Within DFT-HSE06, the vacancy–carbon complex (V_O–C_O) in ferroelectric orthorhombic hafnium oxide (charge -1, spin 1/2, on the O site with 3 Hf at a mean 2.10 Å and the O site with 4 Hf at a mean 2.18 Å, about C1 symmetry, nucleus: Hf with 5 O at 2.09 to 2.22 Å and 1 C at 2.10 Å, 3.91 Å from the atom with the most spin) (remark: hardly checked against measurements for such a metal; this charge is never the stable one; the electron may be partly the host's own; the orbital term is left out, and may be large; the isotropic part lacks core polarization) is found to have a smallest-magnitude principal value of the ¹⁷⁷Hf hyperfine tensor of 15.5 MHz, a ¹⁷⁷Hf A-tensor eigenvalue of intermediate magnitude of 18.1 MHz and a hafnium-177 hyperfine interaction tensor eigenvalue farthest from zero of 33.3 MHz.

Within DFT-HSE06, a silicon-on-hafnium antisite (Si_Hf) in zircon-type hafnium silicate (charge +2, spin 1, about C1 symmetry, nucleus: Hf with 8 O at 2.05 to 2.56 Å, 4.07 Å from the atom with the most spin) (remark: a lower, rearranged state exists; the isotropic part lacks core polarization) is found to have a smallest-magnitude principal value of the ¹⁷⁷Hf hyperfine tensor of -7.55 MHz, a ¹⁷⁷Hf A-tensor eigenvalue of intermediate magnitude of -8.18 MHz and a hafnium-177 hyperfine interaction tensor eigenvalue farthest from zero of -8.52 MHz.

Within DFT-HSE06, C on O's site next to a vacancy of O in HfZrO4 (Pc) (polar orthorhombic phase, Hf and Zr in alternate (001) planes, charge -1, spin 1/2, on the O site with 1 Hf and 2 Zr at a mean 2.11 Å and the O site with 2 Hf and 2 Zr at a mean 2.19 Å, about C1 symmetry, nucleus: Hf with 5 O at 2.08 to 2.21 Å and 1 C at 2.12 Å, 3.93 Å from the atom with the most spin) (remark: this charge is never the stable one; the isotropic part lacks core polarization) is found to have a smallest-magnitude principal value of the ¹⁷⁷Hf hyperfine tensor of 16.6 MHz, a ¹⁷⁷Hf A-tensor eigenvalue of intermediate magnitude of 19.4 MHz and a hafnium-177 hyperfine interaction tensor eigenvalue farthest from zero of 34.8 MHz.